Computed values

* orthorhombic Hf2ZrTiN4 in Pmmm: DFT (r2SCAN) ΔHf -1.90 eV/atom
* orthorhombic Mg2ZnIn in Cmmm: vdW-DF3-opt1 ΔHf -0.05 eV/atom
* hexagonal RuB in P-6m2, +3.6% biaxial strain in the (11-20) plane, other dimensions held: hybrid DFT (HSE06) average DOS within approximately ±0.2 eV of the Fermi level 0.219 states/eV per atom, ⟨vF⟩ 8.150 10⁵ m/s, energy difference ΔE with respect to the unstrained lattice 63.87 meV atom⁻¹, direction-averaged in-plane stress σip (positive for tension) 26.56 GPa
* tetragonal NbPd5Zn in P4/mmm: hybrid DFT (HSE06) incompressibility 160 GPa
* La2SeF2Cl2 in R-3m, +1.2% uniaxial strain along [1-100]: HSE06+D3(BJ) volume per atom 21.8 Å³ per atom
* NaBeAs in P63/mmc: DFT (PBEsol) ΔHf -0.38 eV/atom
* monoclinic LiC2O2 in C2/m, +2% biaxial strain in the (010) plane: mBEEF volume per atom 11.3 Å³ per atom
* cubic ScAgCd2 in Fm-3m: TM average DOS within approximately ±0.2 eV of the Fermi level 0.432 states/eV per atom, ⟨vF⟩ 5.685 10⁵ m/s
* Tl2In3P3S3 in Pm: B1WC calculated bandgap energy 1.26 eV
* cubic La2InGe in Fm-3m: SevenNet-0 (machine-learned potential) volume per atom 29.3 Å³ per atom
* cubic Ca6SnPbNF in F-43m: mBEEF ΔHf -1.32 eV/atom
* rhombohedral Zr2V3Ir in R-3m: mBEEF calculated bandgap energy 0.00 eV
* In4N3P in Cm: DFT (r2SCAN) incompressibility 109 GPa
* orthorhombic Ge3Si7 in Imm2, +1% uniaxial strain along [010]: GFN1-xTB (tight binding) volume per atom 22.7 Å³ per atom
* cubic MgSc2Al in Fm-3m: DFT (r2SCAN) volume per atom 20.8 Å³ per atom
* hexagonal NbNi2 in P6/mmm, at 12 GPa: DFT (PBEsol) (remark: without LO-TO splitting) highest Γ-point phonon frequency 304 1/cm